Calculated properties

crystal & symmetry & theory & remark & result \\
\hline
Cs3ScS3 & C2/m & r2SCAN+rVV10 & - & mean Bader charge on cesium atoms 0.79 e; mean Bader charge on scandium atoms 1.79 e; mean Bader charge on sulfur atoms -1.39 e \\
La4Co2Zn3 & P2/m & r2SCAN meta-GGA & metallic, and in good metals electrons carry most of the heat & K/G 2.20; longitudinal speed of sound 3.39 km s⁻¹; sound velocity v_T (shear mode) 1.80 km s⁻¹; average acoustic velocity 2.01 km s⁻¹; Θ_D 209 K; κ_min 0.47 W m⁻¹ K⁻¹ \\
Au6Zn3Ga & P21/m & r2SCAN meta-GGA & - & ω_p 6.21 eV; rms Fermi velocity ⟨v_F²⟩^(1/2) 9.75 ×10⁵ m/s; λ × ρ_0 13.1 ×10⁻¹⁶ Ω m²; lowest plasma frequency ω_p 5.19 eV; ω_p,max 7.36 eV; electrical resistivity times electron mean free path (ρ·λ) for transport along the best axis 9.89 ×10⁻¹⁶ Ω m² \\
BaGaF5 & P212121 & r2SCAN meta-GGA & - & m*_h,a 9.6 mₑ; hole effective mass along b 24 mₑ \\
Sr2Ag3Zn4In & P-4m2 & r2SCAN meta-GGA & - & absorptive part of the interband relative permittivity at 3 eV 4.3; absorptive part of the interband relative permittivity at 5 eV 3.7 \\
Nb3Mo3SnGe & R3 & r2SCAN meta-GGA & - & cell volume per atom 16.7 A^3/atom \\
LiCa2AuN2 & P42/mnm & r2SCAN meta-GGA & - & in-plane (ab) electron effective mass 0.64 mₑ; m_e*[001] 5.0 mₑ \\
Lu3Y13O24 & C2 & HSE06 hybrid DFT & - & calculated smallest valence-to-conduction band separation at the same k-point 5.62 eV; calculated band-gap energy (incl. SOC) 5.57 eV; calculated smallest direct gap including spin–orbit coupling (SOC) 5.61 eV \\
LaPd4Ge & Cmmm & r2SCAN meta-GGA & - & absorptive part of the interband relative permittivity at 3 eV 11; absorptive part of the interband relative permittivity at 5 eV 6.6 \\
RbNi2F6 & Fd-3m & r2SCAN+U & - & intensity reflection coefficient at 450 nm 4 %; intensity reflection coefficient at 550 nm 2 %; intensity reflection coefficient at 633 nm 1 %; intensity reflection coefficient at 650 nm 1 % \\
Cs2TiBr2F4 & I4/mmm & HSE06 hybrid DFT & - & calculated bandgap energy 4.07 eV \\
BaLa2Cr2O7 & I4/mmm & r2SCAN+U shifted to the HSE06 gap & - & long-wavelength limit of the optical refractive index n_∞ 2.14; optical permittivity ε_opt 4.58; optical constant n at 589 nm 2.19; zero-frequency electronic birefringence Δn(0) 0.047; optical birefringence at 589 nm 0.052; constringence 31 \\